Calculated properties

Task: estimate the N12 result for the (0 1 0) face of monoclinic Ti-W compound Ti$_2$W in P2$_1$/m (8.9 Å thick film).
Answer: electron work function 4.01 eV

Task: estimate the HSEsol result for the (1 1 1) face of cubic Sc$_6$Ga$_2$N (scandium gallium nitride) in Fm$\bar{3}$m (5.0 Å thick film).
Answer: calculated band gap E$_g$ 0.00 eV

Task: estimate the HSE06 result for neutral $\mathrm{Ga_{i}}$ in tetragonal Y-Ga-Al compound YGa$_5$Al in P4/mmm (supercell of 28 atoms).
Answer: electronic density of states near the Fermi level (within about 0.4 eV) 0.330 states/eV per atom

Q: What does PBEsol give for $\mathrm{Si_{Al}}$ in MAX-phase AlTi$_2$N (site fraction 1/8)?
A: The substitution energy E$_{sub}$ is -0.32 eV.

Task: estimate the MS-B86bl result for the (1 1 0) face of tetragonal Mg-Rh-Au compound Mg$_2$RhAu in P4/mmm (13.7 Å thick film).
Answer: electronic density of states near the Fermi level (within about 0.2 eV) 0.343 states/eV per atom

Q: What does PBEsol give for neutral $\mathrm{Si_{Cu}}$ in rhombohedral BaCu$_2$Si (barium copper silicide) in R$\bar{3}$m (supercell of 32 atoms)?
A: The electronic density of states near the Fermi level (within about 0.4 eV) is 0.426 states/eV per atom.

Task: estimate the RS-DDH result for $\mathrm{Fe_{In}}$ in wolframite-type indium vanadate in P2/c (site fraction 1/4).
Answer: calculated largest spacing between adjacent energy levels near the Fermi level 3.177 eV, calculated energy separation between the highest filled and lowest empty states 3.177 eV, total magnetization of the cell 5 Bohr magnetons and maximum spin magnetic moment on a single atom 4.038 Bohr magnetons

Task: estimate the PBEsol result for $\mathrm{S_{Cl}}$ in monoclinic AuRb$_4$I$_2$Cl in P2/m (site fraction 1/4).
Answer: total magnetization of the cell 1 Bohr magnetons and maximum spin magnetic moment on a single atom 0.843 Bohr magnetons

Task: estimate the r2SCAN+D3(BJ)-ATM result for the (11-20) surface of Ti4SnC2P in P-6m2 (7.9 Å film).
Answer: calculated band gap E$_g$ 0.00 eV

Task: estimate the rVV10 result for a 2D sheet of orthorhombic DySI in Pmmn (number of layers: 2) (remark: not the ground state).
Answer: magnetic moment 1.67 μB per atom

Task: estimate the sX-LDA result for a film, in (11$\bar{2}$0) orientation, of AlZnPS (~13 Å thick, indexed on the ordered crystal's axes).
Answer: calculated band gap E$_g$ 2.17 eV

Task: estimate the PBEsol result for $\mathrm{Co_{Ru}}$ in monoclinic LiLa$_2$RuO$_6$ (lithium lanthanum ruthenium oxide) in C2/m (site fraction 1/4) (remark: not the ground state; doubtful: the moment doesn't fit the electron count, so bands are partly filled on this k-mesh).
Answer: total magnetization of the cell 8.866 Bohr magnetons and maximum spin magnetic moment on a single atom 1.374 Bohr magnetons